compound & system & functional & remark & Hirshfeld charge q(Zr) [e] & minimum Hirshfeld charge of any OMe ligand [e] & highest charge on one methoxido ligand from Hirshfeld population analysis [e] & dimethyl sulfide ligand Hirshfeld charge [e] & Hirshfeld spin population ρ$_{spin}$(Zr) & minimum Hirshfeld α − β electron population of a single OMe ligand \\
\hline
gaseous Zr(OMe)4(SMe2)⁻ & doublet, anion of: (dimethyl sulfide)tetramethoxozirconium & ωB97X-D3(BJ) & more diffuse functions might bind the anion more; the ion is at best metastable & 0.48 & -0.39 & -0.35 & 0.00 & 0.60 & 0.02 \\